Simulation summary

The vacancy–silicon complex (V$_{\mathrm{O}}$–Si$_{\mathrm{Hf}}$) in zircon-type hafnium orthosilicate (charge state -2) was studied in r2SCAN meta-GGA, where its Bader effective charge of an individual Si atom at a distance of 1.2 Å from the defect center equals 1.71 e, its Bader charge on a single O atom at 2.3 Å from the defect centre, the lower of 2 distinct values there equals -1.59 e, its Bader charge of one O atom 2.3 Å from the defect center (higher value of the 2 types at that distance) equals -1.49 e, its Bader effective charge of an individual O atom at a distance of 2.5 Å from the defect center equals -1.49 e, its Bader effective charge of an individual Si atom at a distance of 2.5 Å from the defect center equals 1.88 e and its Bader effective charge of an individual O atom at a distance of 2.6 Å from the defect center equals -1.48 e.

Within r2SCAN meta-GGA, the silicon–aluminum complex (Si$_{\mathrm{Zr}}$–Al$_{\mathrm{Zr}}$) in monoclinic zirconium oxide (charge -1, atom: Si with 4 O at 1.65 to 1.67 Å, part of the defect) is found to have a ground-state q$_{Bader}$(Si) of 3.16 e.

Within r2SCAN on r2SCAN+rVV10 geometries, a Si atom (bonded to H and 3 N) of intact adsorbed SiH(NMe2)3 on bare TiSi$_2$ (001) substrate (C54 phase) (coverage = 0.64/nm2) (remark: the thin slab distorts; the surface is metastable, as it has a lower form) is found to have a Bader atomic charge q(Si) in the electronic ground state of 2.99 e.

A Si atom (bonded to 4 O, and to W of the surface) of intact adsorbed Si(OEt)4 on bare W(110) slab (coverage = 0.88/nm2) was studied in r2SCAN on r2SCAN+rVV10 geometries (remark: partly dissociated, with a bond stretched by over 18%; at best metastable, as a reacted form is lower), where its Bader atomic charge q(Si) in the electronic ground state equals 2.20 e, its Q$_{Bader}$ of Si (final state, incl. core-hole charge) equals 2.00 e and its adsorbate Bader electron gain in the core-hole state (overstates charge transfer) equals 0.90.

Within r2SCAN on r2SCAN+rVV10 geometries, a Si atom (in C2H6ClO3Si; bonded to O, C and Cl, and to O of the surface) of the adsorbed product of the step O-SiMe2Cl* + O3 → O-SiMeCl(OOOMe)* (earlier: SiMe2Cl2 binds at O-H and loses Cl as HCl) on (101) surface of α-cristobalite SiO$_2$ with a single-silanol density of 4.9 nm⁻² (coverage = 0.61/nm2) (remark: the product may have lower forms) is found to have a Bader atomic charge q(Si) in the electronic ground state of 3.02 e, a Q$_{Bader}$ of Si (final state, incl. core-hole charge) of 2.70 e and an adsorbate Bader electron gain in the core-hole state (overstates charge transfer) of 0.21.

The vacancy–silicon complex (V$_{\mathrm{Sb}}$–Si$_{\mathrm{Sb}}$) in zinc-blende gallium(III) antimonide (F$\bar{4}$3m, #216) (charge 0, atom: Si with 4 Ga at 2.39 to 2.45 Å, part of the defect) was studied in r2SCAN meta-GGA, where its ground-state q$_{Bader}$(Si) equals -0.11 e.

Within r2SCAN on r2SCAN+rVV10 geometries, a Si atom (in C3H9OSi; bonded to O and 3 C) of reacted SiMe3(OH) (split into C3H9OSi (on Hf) and H (on O)) on HfO$_2$($\bar{1}$11) (monoclinic, clean surface) (coverage = 0.76/nm2) (remark: other products may be lower) is found to have a Bader atomic charge q(Si) in the electronic ground state of 2.91 e, a Q$_{Bader}$ of Si (final state, incl. core-hole charge) of 2.29 e and an adsorbate Bader electron gain in the core-hole state (overstates charge transfer) of 0.16.

Within r2SCAN on r2SCAN+rVV10 geometries, a Si atom (bonded to 2 H and 2 N, and to 2 Ni of the surface) of intact adsorbed SiH2(NHtBu)2 on bare, unpassivated NiSi(010) (space group No. 62, Pnma setting, b shortest) (coverage = 0.44/nm2) (remark: the thin slab distorts; the surface is metastable, as it has a lower form) is found to have a Bader atomic charge q(Si) in the electronic ground state of 2.49 e, a Q$_{Bader}$ of Si (final state, incl. core-hole charge) of 1.59 e and an adsorbate Bader electron gain in the core-hole state (overstates charge transfer) of 0.92.

A surface Si atom (bonded to 3 Ge, and to Cl of the adsorbate; 0.5 Å below the adsorbate-free surface's top heavy atom) beside reacted SiCl4 (split into Cl3Si (on Ge) and Cl (on Si)) on clean, dimerized Si$_{0.5}$Ge$_{0.5}$(100) with p(2x2) dimer buckling (coverage = 0.82/nm2) was studied in r2SCAN on r2SCAN+rVV10 geometries (remark: one random arrangement of the alloy; other products may be lower), where its Bader atomic charge q(Si) in the electronic ground state equals 0.94 e and its Q$_{Bader}$ of Si (final state, incl. core-hole charge) equals 0.12 e.

A surface Si atom (bonded to 3 N, and to N of the adsorbate; 0.2 Å below the adsorbate-free surface's top heavy atom; Si-N 1.73 to 1.76 Å, Si-adsorbate N 1.74 Å) beside intact adsorbed SiH2(NHtBu)2 on β-Si$_3$N$_4$ (0001) surface without adsorbates (coverage = 0.67/nm2) was studied in r2SCAN on r2SCAN+rVV10 geometries (remark: the surface is metastable, as it has a lower form; partly dissociated, with a bond stretched by over 18%; at best metastable, as a reacted form is lower), where its Bader atomic charge q(Si) in the electronic ground state equals 3.07 e and its Q$_{Bader}$ of Si (final state, incl. core-hole charge) equals 3.00 e.

Si on Nb's site in NbC (Fm-3m) was studied in r2SCAN meta-GGA, where its Si Bader charge equals 2.48 e, its local magnetic moment on Si equals 0 μB, its V$_{rel}$ equals -4.2 Å³ and its minimum Si-C distance equals 2.11 Å.

Within r2SCAN on r2SCAN+rVV10 geometries, a surface Si atom (bonded to 3 Si, and to N of the adsorbate; 0.5 Å below the adsorbate-free surface's top heavy atom) beside intact adsorbed EtNH2 on bare Si(100), with buckled dimers (p(2×2)) (coverage 0.85 per nm²) is found to have a Bader atomic charge q(Si) in the electronic ground state of 0.16 e and a Q$_{Bader}$ of Si (final state, incl. core-hole charge) of -0.57 e.

A Si atom (bonded to C and 3 Cl) of intact adsorbed SiMeCl3 on Ir(111)-(2×2) with 0.25 ML of O in fcc sites (coverage = 0.98/nm2) was studied in r2SCAN on r2SCAN+rVV10 geometries (remark: at best metastable, as a reacted form is lower), where its Bader atomic charge q(Si) in the electronic ground state equals 2.83 e, its Q$_{Bader}$ of Si (final state, incl. core-hole charge) equals 1.98 e and its adsorbate Bader electron gain in the core-hole state (overstates charge transfer) equals 0.51.

Within r2SCAN meta-GGA, substitutional cadmium on the silicon site (Cd$_{\mathrm{Si}}$) in 4H-carborundum (4H polytype, charge -2, on the Si site with 4 C at 1.88 to 1.89 Å, atom: Si with 4 C at 1.81 to 1.91 Å, 3.1 Å from the defect) is found to have a ground-state q$_{Bader}$(Si) of 2.74 e and a defect-induced change in the Bader charge on silicon of 0.01 e.

an excess Si atom in non-crystalline Ni$_{50}$Ta$_{50}$ (initially placed in the largest voids and relaxed, averaged over sites) was studied in r2SCAN meta-GGA (remark: a learned potential made the glass), where its QTAIM charge of Si at the saddle point of the hop with the smallest migration barrier equals -0.40 e, its volume of the Bader basin of Si at the easiest hop's saddle equals 13.6 Å³, its magnetic moment of Si at the saddle point of the lowest-barrier hop equals 0 μB and its shortest interatomic distance to Si at the saddle point of the minimum-barrier jump equals 2.21 Å.

Within r2SCAN on r2SCAN+rVV10 geometries, a Si atom (bonded to N and 3 C) of intact adsorbed SiMe3(NMe2) on bare InP (110) substrate (coverage = 0.68/nm2) is found to have a Bader atomic charge q(Si) in the electronic ground state of 2.85 e, a Q$_{Bader}$ of Si (final state, incl. core-hole charge) of 2.02 e and an adsorbate Bader electron gain in the core-hole state (overstates charge transfer) of 0.14.

The silicon–silicon complex (Si$_{\mathrm{Ga}}$–Si$_{\mathrm{As}}$) in zinc-blende gallium(III) arsenide (F$\bar{4}$3m, #216) (charge 0, atom: Si with 1 Si at 2.34 Å and 3 Ga at 2.40 Å, part of the defect) was studied in r2SCAN meta-GGA, where its ground-state q$_{Bader}$(Si) equals 0.08 e.

Within r2SCAN meta-GGA, substitutional silicon on the nitrogen site (Si$_{\mathrm{N}}$) in tantalum mononitride (P$\bar{6}$2m, #189) is found to have a Si Bader charge of -0.41 e, a local magnetic moment on Si of 0 μB, a V$_{rel}$ of 13.3 Å³, a minimum Si-Ta distance of 2.26 Å and a minimum Si-N distance of 2.83 Å.